{"compound": "O vacancy near the a-Al2O3/ZnO(11-20) interface", "system": "2.1 Å into the amorphous Al2O3 from interface 1, at a site bonded to 3 Al", "method": "TASK", "remark": "one site in one model; one charge is only metastable; not converged with the cell's size; a lower structure may be missing; the same calculation in HSE06 missed its lab check", "transition level above valence band of ZnO (+2/0) [eV]": 3.28}